Calculated properties

With RPBE-D3(0) on r2SCAN+rVV10 geometries, we obtain for a single HCl molecule on unsupported monolayer h-BN with a naphthalene-shaped ten-atom nanopore whose 8 edge atoms are singly H-passivated (the relaxed defect's two sides differ, and one is called the upper) (remark: r2SCAN+rVV10 missed its lab check on the few such cases measured) an adsorption energy (in its physisorption well on the upper side on the way in, negative if bound) of -0.271 eV.